crystal, system, method, remark, shortest distance from the molecule's O to the surface's Ti [Å], "z(Ru, precursor) − z(top heavy atom, undisturbed layer) [Å]", net molecular charge in the adsorbed state (Bader partitioning) [e]
clean TiN (100) facet, "RuO4 adsorbed on a full inhibitor layer of 2,2,6,6-tetramethyl-3,5-heptanedione (enol) (bound by Hthd → C11H19O2* + ½ H2; 1.7 per nm²), 1.78 nm² cell", r2SCAN+rVV10, its electronic state is in doubt, 1.77, -2.6, -2.09